{"compound": "a Si dangling bond (backed by three C) with N in place of the Si near the interface of SiO2 on the polar faces of 4H-SiC (model 2)", "system": "0.8 Å into the 4H-SiC from interface 1, the Si face, (0001), of 4H-SiC against SiO2", "method": "HSE06", "remark": "one site in one model; one charge is only metastable; this method missed its lab check", "transition level above valence band of 4H-SiC (+2/+1) [eV]": -0.34, "transition level above valence band of 4H-SiC (0/-1) [eV]": 3.31, "transition level above valence band of 4H-SiC (-1/-2) [eV]": 3.43}